{"compound": "SrScCmO₄", "space_group": "Cmc2₁", "method": "r2SCAN", "V/N [Å3/atom]": 14.4}
{"compound": "HgAgNa₂F₈", "space_group": "P1̄", "method": "r2SCAN", "V/N [Å3/atom]": 13.7}
{"compound": "Fe₂Ho₂Si₂C", "space_group": "C2/m", "method": "r2SCAN", "V/N [Å3/atom]": 15.4}
{"compound": "Rb5Nb3OF18", "space_group": "I4cm", "method": "r2SCAN", "V/N [Å3/atom]": 17.2}